Calculations on dichlorobis(cyclopentadienyl)hafnium adsorbed on a full inhibitor layer of acetic acid (bound by AcOH + NH2* → C2H3O2* + NH3; 4.3 per nm²), less one molecule per cell, on a-Si3N4 slab terminated by NH2 (4.3 nm⁻²) and NH (4.3 nm⁻²) (supercell area of 1.16 nm²) with transition-state theory on r2SCAN+rVV10 (remark: not checked against measurements; one patch of a glass that a learned potential made; the slab has a lower form; with estimated vibrations) yield an Arrhenius activation energy Ea,des for desorption of the intact molecule, T = 250 °C of 0.94 eV, a log10 of the prefactor of molecular desorption in s⁻¹ at 250 °C of 17.6, a common logarithm of k_des in s⁻¹ for the molecularly adsorbed species leaving intact at 150 °C of 6.5, a common logarithm of k_des in s⁻¹ for the molecularly adsorbed species leaving intact at 250 °C of 8.6 and a common logarithm of k_des in s⁻¹ for the molecularly adsorbed species leaving intact at 350 °C of 10.1.
Calculations on the gallium vacancy neighboring a tin atom occupying a gallium lattice site in indium gallium zinc oxide InGaZnO4 (No. 10) (Ga and Zn ordered in rows, charge -1, spin 1/2, about C1 symmetry, nucleus: Ga with 5 O at 1.85 to 2.21 Å, 1.88 Å from the atom with the most spin) with HSE06 (remark: this charge is never the stable one; the isotropic part lacks core polarization) yield a gallium-69 contact hyperfine constant of -91.5 MHz and an axial hyperfine coupling constant b of ⁶⁹Ga (with A∥ = a + 2b) of -0.81 MHz.
Calculations on polar orthorhombic (Pca21) ZrO2 with Al on 6.25% of the cation sites and compensating vacancies on 1.56% of the O sites ((001) film at -3% biaxial strain, one quasi-random Zr30Al2O63 cell, single domain, axis 1 the long one and 3 along the polarization as counted from fluorite) with r2SCAN+rVV10 (remark: not checked against measurements) yield an elastic stiffness C11 of 426 GPa, an elastic stiffness C22 of 401 GPa, an elastic stiffness C33 of 436 GPa, an elastic stiffness C23 of 162 GPa, an elastic stiffness C13 of 135 GPa and an elastic stiffness C12 of 203 GPa.
Calculations on the reaction CH2NH* → CH2N* + H* on Cu(111) with rev-vdW-DF2 yield a TS N···H distance (bond cleavage) of 1.52 Å, a ν_imag of the transition state (magnitude, slab frozen) of 1227 cm^-1, a Bader charge on the adsorbate in the transition state (net) of -0.37 e and a ΔE_ZPE‡ for the forward reaction of -0.22 eV.
Calculations on scission of surface-bound Ir(C2H5)(CO)3 into surface-bound Ir(CO)3 and C2H5 on the Al/Ir termination of IrAl(110) with optB88-vdW//rev-vdW-DF2 (remark: the same calculation in rev-vdW-DF2 missed its lab check) yield an activation barrier relative to the adsorbed reactant of 1.25 eV.
With harmonic transition-state theory on RPBE//rev-vdW-DF2, we obtain for the elementary step SiCl3* + * → SiCl2* + Cl* on TaSi2(10-12) with Si termination a 200 °C forward rate constant, log10(k/s⁻¹) of 8.4, a 300 °C forward rate constant, log10(k/s⁻¹) of 9.1, a 400 °C forward rate constant, log10(k/s⁻¹) of 9.7 and a log10(k_rev/s⁻¹) at 300 °C, per site at unit coverages of 7.6.
With LDA on rescaled PBEsol geometries, we obtain for the (331) surface plane of cobalt silicide CoSi2 (CaF2 type, unreconstructed, vicinal of (111), intact Si-Co-Si terrace layer, 3rd lowest-energy edge (PBEsol, midpoint μ), min. CN = 4 at Co, ΔN_Si = −1 per period vs. bulk + terraces) (remark: not checked against measurements) a γ_surf (chemical potentials midway between the pure elements' limits) of 2.61 J/m^2.
Calculations on the gas-phase ion-pair dissociation e⁻ + InF2 → InF⁺ + F⁻ + e⁻ with PBE0-D3(BJ)//ωB97X-D3(BJ) (remark: not checked against measurements) yield a thermochemical threshold Eth(0 K) of 9.22 eV.
With optB88-vdW//rev-vdW-DF2, we obtain for RhAl(110) slab with Al/Rh termination and an AlF adsorbate layer (A = 1.01 nm²) (remark: not checked against measurements) an E_ads per adsorbate at 11.9 nm⁻² (average, negative = bound) of -2.37 eV.
Calculations on the etch step (*O)SiF3 + FNO(g) → *ONO + SiF4(g) (FNO breaking the last Si-O back bond; once the site has reacted with 1 HF) on α-quartz SiO2(0001) surface with 9.7 F atoms/nm² (in-plane cell area of 1.44 nm²) with HSE06-D3(BJ)//r2SCAN+rVV10 with a ωB97M-V cluster correction (remark: r2SCAN+rVV10 missed its lab check on barriers; a lower path may exist) yield an E(TS) − E(adsorbed reactants) of 1.09 eV, a ΔE‡ measured from the separated reactants of 0.95 eV, an activation energy of the reverse reaction starting from the adsorbed products of 1.18 eV and an overall Ea (max. rise from any state to a later one, incl. desorption) of 1.09 eV.
With r2SCAN on HSE06 geometries, we obtain for the silicon vacancy neighboring a fluorine atom occupying a carbon lattice site in 4H-SiC (No. 186) (4H polytype, charge 0, spin 1/2, on the hexagonal site of C and the quasi-cubic site of Si, about C1 symmetry, nucleus: Si with 4 C at 1.83 to 1.90 Å, 1.83 Å from the atom with the most spin, the 2nd highest in isotropic coupling's size of 3 such) a spin density integrated over the atom's Voronoi cell of 0.001 electrons.
With r²SCAN, we obtain for the Σ83 [11-2](735) symmetric tilt GB in FCC Al (remark: not checked against measurements) a W_sep of 1.51 J/m^2.
Calculations on wurtzite GaN with Si on 6.25% of the cation sites and compensating vacancies on 2.08% of the cation sites (stress-free, one quasi-random Ga44Si3N48 cell, uniform polarization reversal through the layered hexagonal structure) with HSE06 on r2SCAN+rVV10 geometries yield a calculated energy gap (at the transition state) of 2.63 eV.
With HISS, we obtain for a near-interface Si dangling bond with one Si–Si and two Si–O back bonds in a stack of SiO2 on Si0.75Ge0.25(110) coherently strained to Si (1.4 Å into the amorphous SiO2 from interface 1, total charge 0, reaction: Si-H → bare Si + H in a nearby bond) (remark: one path at one site in one model; the bonds that change differ from those named; the same calculation in HSE06 missed its lab check) a reaction energy of 2.65 eV.
With detailed balance with unit sticking on optB88-vdW//rev-vdW-DF2, we obtain for Ni(CH2CHCH2)2 adsorbed on Al/Ni-terminated NiAl(110) (remark: the same calculation in rev-vdW-DF2 missed its lab check on binding energies) a lg(k_des/s⁻¹) at T = 200 °C of 7.5, a lg(k_des/s⁻¹) at T = 300 °C of 9.3 and a lg(k_des/s⁻¹) at T = 400 °C of 10.5.
With r²SCAN, we obtain for an O atom (bonded to 3 Ga; 3.65 Å from the defect) at an O vacancy (charge +2; the missing O was bonded to 3 Ga; nearest metals Ga at 2.4 Å, Ga at 2.4 Å, Ga at 3.0 Å, Ga at 3.2 Å and Ga at 3.5 Å) in amorphous Ga2O3 (remark: not checked against measurements; a learned potential made the glass; includes a lasting rearrangement of the glass; without the cell's charged background, about 0.2 eV higher per unit of positive charge; with the core hole its sign may differ) an initial-state O 1s binding energy relative to the average for oxygen in the defect-free film of -0.69 eV and an initial-state contribution to the O 1s binding energy shift, referenced to the same atom with no defect present of -0.37 eV.